compound  space group  case  functional  remark  result
the gas-phase dissociative ionization e⁻ + InMe2(OPh) → InMe2 + OPh⁺ + 2 e⁻  -  -  ωB97M-V//ωB97X-D3(BJ)  not checked against measurements  thermodynamic energy threshold E_thr at 0 K 11.44 eV
cubic NiSi2  Fm-3m  free-standing wire, 1.66 nm across and running along [110],, wire stoichiometry Ni21Si42, 63 atoms in the 1D unit cell, temperature 300 K, axial current flow  r2SCAN meta-GGA  not checked against measurements  ballistic conductance for a Fermi level shift of -0.2 eV 15.4 G₀; ballistic conductance for a Fermi level shift of -0.1 eV 14.7 G₀; ballistic conductance for a Fermi level shift of +0.1 eV 14.5 G₀; ballistic conductance for a Fermi level shift of +0.2 eV 15.2 G₀
amorphous multicomponent oxide with In, Ga and Zn cations in a mole ratio of 5:1:6  -  Zn atom (bonded to 4 O; 3.43 Å from the defect) at interstitial H (charge -1; as a hydroxyl; nearest metals Zn at 2.3 Å, Zn at 2.3 Å, Zn at 2.5 Å, In at 2.6 Å and Ga at 2.7 Å)  r2SCAN meta-GGA  not checked against measurements; a learned potential made the glass; it may ionize in a larger cell; metals trap two of the electrons, and in HSE06 such forms are almost never as stable as charge +1; includes a lasting rearrangement of the glass; without the cell's charged background, about 0.2 eV higher per unit of positive charge; with the core hole its sign may differ  Zn 1s binding energy shift without final-state effects, relative to the Zn average in the defect-free film 0.06 eV; Zn 1s binding energy shift in the initial-state approximation, relative to the same atom without the defect 0.11 eV
gas-phase reaction CH3N(CH3)CHO → HN(CH3)2 + CO  -  -  transition-state theory on ωB97M(2)//PBE0-D3(BJ) with Lindemann falloff  the same calculation in ωB97M-V missed its lab check on main-group rates  common logarithm of the gas-phase rate coefficient in s⁻¹ at 300 °C, N2 pressure 100 Pa -16.9